compound	symmetry	case	method	remark	result
Rb3Mn2Cl7	I4/mmm	(101) surface, ending in half a plane of Rb over Cl, Rb and Cl	r2SCAN+U+rVV10	-	m_loc of the uppermost Mn sites 4.39 μ_B
Ca3Fe3SbSi2O14(10-10) slab	P321	O-terminated, with Ca beneath	r2SCAN+U	-	m_loc of the uppermost Fe sites 3.70 μ_B
La2NiO3F2	Cccm	(131) surface, ending in OF over F	r2SCAN+U	-	m_loc of the uppermost Ni sites 1.63 μ_B
Cu2GaCrO4 (copper gallium chromium oxide)	P-3m1	(01-11) slab, terminated by a half layer of O, with a half layer of CuO, a half layer of Ga, a half layer of CuO, a half layer of O and Cr beneath	r2SCAN+U	-	m_loc of the uppermost Cr sites 2.24 μ_B
HfFeP	Pnma	(101) surface, ending in HfP over Hf	r2SCAN	-	m_loc of the uppermost Fe sites 2.38 μ_B
thortveitite-type Mn2As2O7(110) slab	-	terminated by 2 O, with Mn beneath	r2SCAN+U	-	m_loc of the uppermost Mn sites 4.12 μ_B
Ruddlesden–Popper Sr4Ru3O10(100) slab	Cmce	O-terminated, with Sr beneath	r2SCAN	-	m_loc of the uppermost Ru sites 1.10 μ_B
CsCl-type GdCd(110) slab	-	GdCd-terminated, with GdCd beneath	r2SCAN	-	m_loc of the uppermost Gd sites 7.43 μ_B
alpha-Sr2VO4(101) slab	-	terminated by a half layer of O, with Sr beneath	r2SCAN	-	m_loc of the uppermost V sites 0.70 μ_B
Sr2CoAuN (strontium cobalt gold nitride)	P4/mmm	(001) slab, terminated by a half layer of CoAu, with Sr2N beneath	r2SCAN	-	m_loc of the uppermost Co sites 1.80 μ_B
Fe2Ni intermetallic	Cmcm	(010) slab, FeNi-terminated, with 2 Fe beneath	r2SCAN	-	m_loc of the uppermost Fe sites 3.21 μ_B; m_loc of the uppermost Ni sites 0.85 μ_B
PrCoSb2 (praseodymium cobalt antimonide)	P4/nmm	(100) slab, PrCoSb2-terminated, with PrCoSb2 beneath	r2SCAN	4f moments left out	m_loc of the uppermost Co sites 1.52 μ_B
GdMoO4 (gadolinium molybdenum oxide)	I4_1/amd	(101) slab, Gd-terminated, with 2 O beneath	r2SCAN+U	-	m_loc of the uppermost Gd sites 6.81 μ_B; m_loc of the uppermost Mo sites 0.42 μ_B
SnV4S8 (tin vanadium sulfide)	F-43m	(210) slab, S-terminated, with S (out of 3 S), V, 2 S (out of 3 S), V and Sn beneath	r2SCAN	-	m_loc of the uppermost V sites 0.71 μ_B
NbFeAs	Pnma	(101) surface, ending in NbAs over Nb	r2SCAN	-	m_loc of the uppermost Fe sites 2.76 μ_B
SrFe(PO4)F2(010) slab	P2_1/c	O-terminated, with Sr beneath	r2SCAN+U	-	m_loc of the uppermost Fe sites 4.01 μ_B
NbCo2B (niobium cobalt boride)	P2_1/c	(011) slab, Co-terminated, with B beneath	r2SCAN	-	m_loc of the uppermost Co sites 1.59 μ_B
MnSb2F12(011) slab	P-1	F-terminated, with F and F beneath	r2SCAN+U+rVV10	-	m_loc of the uppermost Mn sites 4.24 μ_B
Ta2VF12	P-1	(011) surface, ending in F over F and F	r2SCAN+U+rVV10	-	m_loc of the uppermost V sites 2.23 μ_B
LaYbSe3	Cmcm	(011) surface, ending in Se over Se, Se and La2Yb2	r2SCAN+rVV10	-	m_loc of the uppermost Yb sites 0.62 μ_B
tetragonal Sr2FeMoO6(001) slab	I4/m	terminated by a half layer of Sr2O2, with FeMoO4 beneath	r2SCAN	-	m_loc of the uppermost Fe sites 3.45 μ_B
MnP-type RuAs(101) slab	-	As-terminated, with As and 2 Ru beneath	r2SCAN	-	m_loc of the uppermost Ru sites 0.19 μ_B
Y2Co3Ni	R-3m	(0001) surface, ending in half a plane of Ni over Y	r2SCAN	-	m_loc of the uppermost Co sites 1.65 μ_B
Cs3Yb(SO4)3(010) slab	Cc	CsO-terminated, with Cs beneath	r2SCAN	-	m_loc of the uppermost Yb sites 0.92 μ_B
bonaccordite (Ni2FeO2(BO3))	-	(001) slab, terminated by a half layer of Ni3O4, with NiFe2O6B2 beneath	r2SCAN+U	-	m_loc of the uppermost Ni sites 1.60 μ_B; m_loc of the uppermost Fe sites 3.79 μ_B
Fe2GeO5(010) slab	P-1	Fe2O4-terminated, with FeGe2O4 beneath	r2SCAN+U	-	m_loc of the uppermost Fe sites 3.77 μ_B
MoMn2B4 (molybdenum manganese boride)	Immm	(001) slab, Mn-terminated, with B beneath	r2SCAN	-	m_loc of the uppermost Mn sites 3.20 μ_B
NiSb2F12(001) slab	P-1	F-terminated, with F, F and Sb beneath	r2SCAN+U+rVV10	-	m_loc of the uppermost Ni sites 1.77 μ_B
Fe2As (iron arsenide)	P4/nmm	(001) slab, FeAs-terminated, with 2 Fe beneath	r2SCAN	-	m_loc of the uppermost Fe sites 2.97 μ_B
MnFe2B4 (manganese iron boride)	Immm	(001) slab, Fe-terminated, with B beneath	r2SCAN	-	m_loc of the uppermost Fe sites 2.26 μ_B; m_loc of the uppermost Mn sites 2.38 μ_B
EuAgP (europium silver phosphide)	P6_3/mmc	(10-10) slab, terminated by a half layer of Eu, with AgP beneath	r2SCAN	-	m_loc of the uppermost Eu sites 6.87 μ_B
K4Fe2O5 (potassium iron oxide)	P2_1/c	(011) slab, O-terminated, with K beneath	r2SCAN+U	-	m_loc of the uppermost Fe sites 3.42 μ_B